## alpha-AlF3 (R-3c), interstitial Zn
DD-RSH-CAM results
nearest-neighbour distance dNN of Zn (neighbour: F), charge +2: 2.02 angstrom
nearest-neighbour distance dNN of Zn (neighbour: F), charge +1: 2.27 angstrom
nearest-neighbour distance dNN of Zn (neighbour: F), charge 0: 2.43 angstrom